First-principles data

* Co2GaGe in Fm-3m, no. 225: DFT-LDA mean density of states in a window of roughly ±0.2 eV centred on EF 0.549 states/eV per atom, average band velocity magnitude at EF 3.517 10⁵ m/s, spin polarisation of the electronic states near the Fermi level 6.48 %, max. atomic spin moment ms 0.565 Bohr magnetons